- CsMgS₃Sb (P2₁/m, No. 11): r²SCAN+rVV10 formation energy relative to the convex hull 83 meV per atom, cohesive energy of the solid 3.52 eV/atom, crystal density 3.35 g cm⁻³, formation energy per atom including spin-orbit coupling -1.076 eV/atom
- Fe₃GeTi₂ (P6₃/mmc, No. 194): DFT (r2SCAN) ρ × λ (worst axis) 30.3 ×10⁻¹⁶ Ω m², current spin polarization 34 %
- Na₃S₈TeY₃ (R3̄m, No. 166): r²SCAN shifted to the HSE06 gap computed E_onset − E_g 0.20 eV, direct absorption edge (α = 10 μm⁻¹) 2.73 eV, direct contribution to the absorption coefficient at 589 nm 0.00 per μm, ideal solar conversion efficiency of a 0.5 micron thick PV cell without phonon-assisted absorption 8.8 %
- Nb3AsN (Cmcm): DFT (r2SCAN) reflectivity at 450 nm 55 %, reflectivity at 550 nm 55 %, reflectivity at 633 nm 57 %, reflectivity at 650 nm 59 %
- PdRhRu (P4/nmm, No. 129): DFT (r2SCAN) electric field gradient (EFG) V_zz at palladium nuclei 0.27 ×10²¹ V/m², palladium electric field gradient (EFG) asymmetry parameter 0.00, Pd quadrupolar coupling magnitude 4.31 MHz, highest nuclear quadrupole resonance frequency of palladium 1.29 MHz
- Ba₃Ca₄Sr (Pmn2₁, No. 31): DFT (r2SCAN) density of states at the Fermi level 0.40 per eV per atom
- Tl2BaCeF8 (Pmmm): r²SCAN + SOC SOC-induced valence-band spin splitting 0.00 meV, VB spin-splitting coefficient α 0.00 eV Å, conduction-band spin splitting 0.00 meV, conduction band spin splitting parameter α_c 0.00 eV Å
- Cr₄InS₈ (F4̄3m, No. 216): DFT (r2SCAN) average atomic basin volume of indium from Bader analysis 18.5 Å^3, average atomic basin volume of chromium from Bader analysis 9.7 Å^3, average atomic basin volume of sulfur from Bader analysis 24.8 Å^3
- Cl₃CsIn₂ (Pmc2₁, No. 26): r²SCAN+rVV10 CBM effective mass 0.90 m_e
- Ca3Ni2Si2 (Pbcm): DFT (r2SCAN) Ca 3d projected DOS at the Fermi level (states/eV per Ca atom) 0.22, Ni 3d projected DOS at the Fermi level (states/eV per Ni atom) 0.40, Si 3p projected DOS at the Fermi level (states/eV per Si atom) 0.38
- GaSn₅ (Cmmm, No. 65): DFT (r2SCAN) E_form 0.22 eV/atom
- sulfuryl chloride (SO₂Cl₂) (Fdd2, No. 43): r²SCAN+rVV10 E_form -0.87 eV/atom
- Sc3MgFe8 (R3m): DFT (r2SCAN) mean net atomic charge of Sc from Bader analysis 1.44 e, mean net atomic charge of Mg from Bader analysis 1.53 e, mean net atomic charge of Fe from Bader analysis -0.73 e
- NbS₈VW₂ (Pmm2, No. 25): hybrid DFT (HSE06) computed VBM–CBM gap 0.00 eV
- NaHgInCl6 (P-31c): r²SCAN+rVV10 mean atomic volume 25.4 Å³ per atom
- NP₂Ru₂Sr₂ (C2/m, No. 12): DFT (r2SCAN) Sr 4d projected DOS at the Fermi level (states/eV per Sr atom) 0.22, Ru 4d projected DOS at the Fermi level (states/eV per Ru atom) 0.77, P 3p projected DOS at the Fermi level (states/eV per P atom) 0.23, N 2p projected DOS at the Fermi level (states/eV per N atom) 0.31